Calculated properties

Formula, Symmetry, Case, lab value, Functional, Remark, Result
Mn4Co3Ni, Fmm2, -, -, GGA-PBEsol, -, density of states within about 0.4 eV of the Fermi energy 1.256 states/eV per atom; alloy formation enthalpy from the Pmma parent compounds MnCo and MnNi 9.494 meV per atom
Sc₃YC₂S₂, P3m1, -, -, GGA-PBEsol, -, elastic stiffness constant C33 268.3 GPa; elastic stiffness constant C44 91.87 GPa; Poisson's ratio (Voigt–Reuss–Hill average) 0.216
FePtCu2, P4mm, -, -, HSE06, doubtful: it includes the strain energy of another functional's geometry, formation enthalpy -0.14 eV atom⁻¹
La₂Se₂HF, P6̄m2, "Sc on the La site (Sc(La)) (next to 3 H), substitution level 1/8", -, LDA, -, computed largest Eg near the Fermi energy 1.363 eV; computed energy gap between occupied and unoccupied states 1.363 eV
InBP₂, P3m1, "Fe on the In site (Fe(In)) (site 1 of 2), substitution level 1/8", -, r²SCAN, doubtful, c 12.68 angstrom
tetragonal calcium tungsten oxide, -, -, "a = 5.24, c = 11.38 Å (scheelite), density = 6.06 g/cm³ (phosphor)", r²SCAN, -, a-axis lattice constant 5.258 angstrom; c 11.36 angstrom; crystal density 6.088 g/cm3; avg. NN distance rNN 1.906 angstrom; average distance from Ca to its 8 nearest neighbors 2.457 angstrom
In₂CuAsS₂, I4̄m2, -, -, MACE-MPA-0+D3(BJ) (machine-learned potential), -, lowest zone-center optical phonon frequency (negative if imaginary) 48.20 cm^-1
La2Pd4AuSb3, C222, "Li substituting for Pd (site 2 of 3), 1 in 12", -, PET-OMAD-S (machine-learned potential), doubtful: it relaxed to a cell whose proportions differ from the given one's by over 8%, energy of substitution -0.11 eV
AlNi₂Ti, P6₃/mmc, "neutral missing Ti atom (V(Ti)), 32-atom cell, μi = μi(pure element)", -, LDA, doubtful: it includes the strain energy of another functional's geometry, formation enthalpy 4.29 eV
K2VBr6, C2/m, "(001) surface, 11.8 Å film", -, HSE06, -, computed bandgap 1.88 eV
Pt2Au3Ag2, C2/m, "(001) surface, 17.0 Å film", -, r²SCAN, -, work function Φ 4.82 eV
ScNbO4, C2/c, -, -, r²SCAN, doubtful, harmonic mean of the directional hole effective masses 2.538 mₑ
TiZr₂HfN₄, P4mm, "W on the Zr site (W(Zr)) (site 1 of 2), substitution level 1/8", -, r2SCAN+D3(BJ)+SOC, -, density of states within about 0.4 eV of the Fermi energy 0.361 states/eV per atom
Ga₃InSc₄N₈, P3m1, "neutral missing Sc atom (V(Sc)) (site 4 of 4), 48-atom supercell", -, BEEF-vdW, -, total magnetic moment per cell 3 μB; largest local spin magnetic moment μ_spin 0.531 μB
L11 CuPt, -, "Sn on the Pt site (Sn(Pt)), 12.5% Sn doping", -, r²SCAN, -, a-axis lattice constant 2.735 angstrom; c 12.89 angstrom; mean dopant–neighbour distance over the 12 closest atoms 2.720 angstrom; atomic volume change ΔΩ/Ω0 2.244 %
Ni₅Sc₄Sr(110), P4/mmm, 4.5 Å thick film, -, r2SCAN+rVV10, -, density of states within about 0.2 eV of the Fermi energy 0.767 states/eV per atom